First-principles data

- orthorhombic Mg3PdPt (Cmcm): GGA-PBEsol (remark: without LO-TO splitting) ω_max(Γ) 314 1/cm
- monoclinic In5S7 (C2/m): PET-MAD-S 1.6 (machine-learned potential) (remark: without LO-TO splitting) ω_max(Γ) 321 1/cm